Simulation summary

- HgSbAs (space group P3m1): r2SCAN meta-GGA lowest optical-branch frequency at the BZ center (negative for an imaginary mode) 46.04 1/cm
- C₂₂H₁₄N₂ (space group P2₁/c): HSE06+D3(BJ) lowest optical-branch frequency at the BZ center (negative for an imaginary mode) 37.27 1/cm